Q: What does LC-ωPBE-D3(BJ)/SMD//B3LYP-D4 give for Si–Si scission by F⁻(aq) at Si(OH)2-Si in a Si(100) cluster model (edge site, H-terminated Si10 cage) (microsolvated by 3 extra waters, 1 mol/L etchant, associative route) (remark: this method missed its lab check)?
A: The Gibbs energy of activation at 25 °C taken as the largest increase from the reactants or any preceding minimum is 53.5 kJ/mol and the decadic logarithm of the Eyring–Polanyi rate per bond in s⁻¹ at 25 °C with etchant at 1 mol dm⁻³ is 3.4.

Task: estimate the TASK result for an interstitial H atom close to the interface of amorphous HfO2 with single-layer WSe2 (0.4 Å into the monolayer WSe2 from interface 1, bonded to 1 O at charge +1, bonded to 1 Hf at charge -1) (remark: one site in one model; shallow levels aren't counted; its depth differs with its charge).
Answer: ground-state charge for an electron chemical potential at the VBM of monolayer WSe2 1 e and energetically most favourable defect charge with the Fermi level at the CB edge of a single WSe2 layer -1 e